Calculated properties

reaction Ir(MeCp)(chd)(g) + 27/2 O2(g) → Ir(s) + 12 CO2(g) + 9/2 H2(g) + 3 H2O(g), chd: 1,3-cyclohexadiene
functional: optB88-vdW//rev-vdW-DF2
remark: this method missed its lab check, putting depositions too far uphill
electronic reaction energy: -55.52 eV
reaction free energy with each gas at 1 bar (200 °C): -58.71 eV
reaction free energy with each gas at 1 bar (300 °C): -59.28 eV
reaction free energy with each gas at 1 bar (400 °C): -59.88 eV

the reaction 2 Ni(EtCp)2(g) + 3 Al(CH3)3(g) → Ni2Al3(s) + 4 cyclo[C(CHCH3)CHCHCHCH](g) + 5/4 C2H4(g) + 13/2 CH4(g)
functional: RPBE//rev-vdW-DF2
remark: this method missed its lab check, putting depositions too far uphill
electronic reaction energy: -4.15 eV
reaction free energy with each gas at 1 bar (200 °C): -7.88 eV
reaction free energy with each gas at 1 bar (300 °C): -8.61 eV
reaction free energy with each gas at 1 bar (400 °C): -9.32 eV

the reaction MoH2Cp2(g) + 5 O2(g) → Mo(s) + 10 CO(g) + 6 H2(g)
functional: RPBE//rev-vdW-DF2
remark: this method missed its lab check, putting depositions too far uphill
electronic reaction energy: -9.54 eV
reaction free energy with each gas at 1 bar (200 °C): -17.93 eV
reaction free energy with each gas at 1 bar (300 °C): -19.40 eV
reaction free energy with each gas at 1 bar (400 °C): -20.87 eV

Mo5Si3 deposition via 5 MoOCl4(g) + 13 SiH4(g) → Mo5Si3(s) + 5 SiCl4(g) + 5 SiO(g) + 26 H2(g)
functional: optB88-vdW//rev-vdW-DF2
remark: this method missed its lab check, putting depositions too far uphill
electronic reaction energy: -7.38 eV
reaction free energy with each gas at 1 bar (200 °C): -17.79 eV
reaction free energy with each gas at 1 bar (300 °C): -19.76 eV
reaction free energy with each gas at 1 bar (400 °C): -21.77 eV